Within optB86b-vdW, Al₂ScYO₆ in Imm2 (remark: doubtful: it includes the strain energy of another functional's geometry) is found to have a formation energy referenced to the Imma phases of YAlO₃ and ScAlO₃ of 9.442 meV per atom.